Simulation summary

AM05 gives a V_Ta⁰ center (3-fold site) in Ta2Hf2C3 [No. 160] (28-atom cell, from the pure elements) (remark: doubtful: it includes the strain energy of another functional's geometry) an E_form of 4.46 eV.
HSE06 predicts that a V_Sn⁰ center in SnRh6Sb [No. 225] (32-atom cell, from the pure elements) (remark: doubtful: it includes the strain energy of another functional's geometry) has an E_form of 4.72 eV.